Simulation summary

Crystal; System; Theory; Remark; NQCC C_Q for ¹⁷O [MHz]
a-InGaZnO4 (low density, 5.24 g/cc); O atom (bonded to 1 In and 2 Ga at 1.90 to 2.13 Å), non-defective cell, melt-quench realization 8; r2SCAN with semicore states; "such values missed their lab check; a learned potential made the glass"; 6.14